Computed values

| Compound | Space group | System | Functional | Bader charge of Os in the lowest-energy configuration [e] | μ(Os) in the lowest-energy state [μ_B] | Relaxation volume in the lowest-energy state [Å3] | Shortest Os-Si distance in the lowest-energy state [Å] | Shortest Os-Ni distance in the lowest-energy state [Å] |
|---|---|---|---|---|---|---|---|---|
| nickel disilicide | #225 | Os_i migration | r2SCAN | -1.88 | 0 | 11.0 | 2.42 | 2.78 |